First-principles data

r²SCAN+rVV10 run on Eu2SnBr6 in P-3m1 (remark: the magnetic order is undecided) finished: largest atomic magnetic moment = 6.92 Bohr magnetons, μ_0M = 0.57 T, lowest energy among non-FM spin configurations, referenced to FM = 0.0 meV per magnetic atom
r²SCAN+rVV10 run on BaNI in C2/m finished: largest atomic magnetic moment = 0.06 Bohr magnetons, μ_0M = 0.02 T, magnitude of the spin polarization at the Fermi level = 45 %, lowest energy among non-FM spin configurations, referenced to FM = 14 meV per magnetic atom
r²SCAN+U run on Na3MoF6 in P2_1/c (remark: the magnetic order is undecided) finished: largest atomic magnetic moment = 1.74 Bohr magnetons, μ_0M = 0.27 T, lowest energy among non-FM spin configurations, referenced to FM = 0.0 meV per magnetic atom
r²SCAN+rVV10 run on Gd2SnBr2 in P-3m1 finished: largest atomic magnetic moment = 7.08 Bohr magnetons, μ_0M = 0.00 T, magnitude of the spin polarization at the Fermi level = 0.0 %, lowest energy among non-FM spin configurations, referenced to FM = -17 meV per magnetic atom
HSE run on Li2CoO3 in C2/m finished: largest atomic magnetic moment = 0.92 Bohr magnetons, μ_0M = 0.00 T, lowest energy among non-FM spin configurations, referenced to FM = -6 meV per magnetic atom
r²SCAN run on ThOs in Pm-3m finished: largest atomic magnetic moment = 0.37 Bohr magnetons, μ_0M = 0.00 T, magnitude of the spin polarization at the Fermi level = 0.0 %, lowest energy among non-FM spin configurations, referenced to FM = -15 meV per magnetic atom
GGA-PBE run on CsCl-type CoBe finished: largest atomic magnetic moment = 0.40 Bohr magnetons, μ_0M = 0.25 T, magnitude of the spin polarization at the Fermi level = 59 %, lowest energy among non-FM spin configurations, referenced to FM = 9 meV per magnetic atom
r²SCAN+rVV10 run on Ca2Rh3Ir in R-3m (remark: the magnetic order is undecided) finished: largest atomic magnetic moment = 0.27 Bohr magnetons, μ_0M = 0.08 T, magnitude of the spin polarization at the Fermi level = 14 %, lowest energy among non-FM spin configurations, referenced to FM = 3 meV per magnetic atom
r²SCAN+rVV10 run on ScBr2 in P-3m1 finished: largest atomic magnetic moment = 0.22 Bohr magnetons, μ_0M = 0.00 T, magnitude of the spin polarization at the Fermi level = 0.0 %, lowest energy among non-FM spin configurations, referenced to FM = -4 meV per magnetic atom
r²SCAN run on Li5Ba2Cu4 in R3m finished: largest atomic magnetic moment = 0.13 Bohr magnetons, μ_0M = 0.04 T, magnitude of the spin polarization at the Fermi level = 7 %, lowest energy among non-FM spin configurations, referenced to FM = 140 meV per magnetic atom
r²SCAN+rVV10 run on AgFe2GaTe4 in I-42m finished: largest atomic magnetic moment = 3.27 Bohr magnetons, μ_0M = 0.00 T
r²SCAN+rVV10 run on rhombohedral chromic sulfide in R-3 (remark: the magnetic order is undecided) finished: largest atomic magnetic moment = 2.63 Bohr magnetons, μ_0M = 0.00 T, lowest energy among non-FM spin configurations, referenced to FM = -29.2 meV per magnetic atom; vs experiment: ordered moment 1.82 μB (β, for Cr, 4.2 K, Cr III site)
r²SCAN run on ThPaPt2 in P2_1/m (remark: the magnetic order is undecided) finished: largest atomic magnetic moment = 0.40 Bohr magnetons, μ_0M = 0.00 T, magnitude of the spin polarization at the Fermi level = 0.0 %, lowest energy among non-FM spin configurations, referenced to FM = -1.8 meV per magnetic atom
r²SCAN run on ScRu3Si2 in P6/mmm (remark: the magnetic order is undecided) finished: largest atomic magnetic moment = 0.35 Bohr magnetons, μ_0M = 0.12 T, magnitude of the spin polarization at the Fermi level = 18 %, lowest energy among non-FM spin configurations, referenced to FM = 3.5 meV per magnetic atom
r²SCAN run on Mn2TiGa in Fm-3m finished: largest atomic magnetic moment = 3.21 Bohr magnetons, μ_0M = 0.98 T, magnitude of the spin polarization at the Fermi level = 26 %
r²SCAN run on HfCoSn in P-62m finished: largest atomic magnetic moment = 1.24 Bohr magnetons, μ_0M = 0.00 T, magnitude of the spin polarization at the Fermi level = 0.0 %, lowest energy among non-FM spin configurations, referenced to FM = -73 meV per magnetic atom
r²SCAN run on K3BaMgAu in P4/nmm finished: largest atomic magnetic moment = 0.05 Bohr magnetons, μ_0M = 0.01 T, magnitude of the spin polarization at the Fermi level = 17 %
r²SCAN+U run on Li2VO3 in Fddd finished: largest atomic magnetic moment = 0.78 Bohr magnetons, μ_0M = 0.00 T, lowest energy among non-FM spin configurations, referenced to FM = -8 meV per magnetic atom
r²SCAN run on FeTi3Te6 in P-31m finished: largest atomic magnetic moment = 3.18 Bohr magnetons, μ_0M = 0.09 T, magnitude of the spin polarization at the Fermi level = 80 %, lowest energy among non-FM spin configurations, referenced to FM = 13 meV per magnetic atom
r²SCAN+rVV10 run on CrSeI in P4_2/mmc finished: largest atomic magnetic moment = 2.97 Bohr magnetons, μ_0M = 0.45 T, lowest energy among non-FM spin configurations, referenced to FM = 8.7 meV per magnetic atom
r²SCAN run on ordered K0.5Na0.5CuF3 in P2/m finished: largest atomic magnetic moment = 0.74 Bohr magnetons, μ_0M = 0.00 T, lowest energy among non-FM spin configurations, referenced to FM = -49 meV per magnetic atom
r²SCAN run on Sc3FeC4 in Immm finished: largest atomic magnetic moment = 2.26 Bohr magnetons, μ_0M = 0.06 T, magnitude of the spin polarization at the Fermi level = 4 %, lowest energy among non-FM spin configurations, referenced to FM = -42.5 meV per magnetic atom
r²SCAN run on TmCuGaO4 in R3m (remark: 4f moments left out; the magnetic order is undecided) finished: largest atomic magnetic moment = 0.67 Bohr magnetons, μ_0M = 0.14 T, magnitude of the spin polarization at the Fermi level = 100 %, lowest energy among non-FM spin configurations, referenced to FM = -1 meV per magnetic atom
r²SCAN+rVV10 run on Ba2NiTiO5 in P63/mmc finished: largest atomic magnetic moment = 1.56 Bohr magnetons, μ_0M = 0.00 T, lowest energy among non-FM spin configurations, referenced to FM = -155 meV per magnetic atom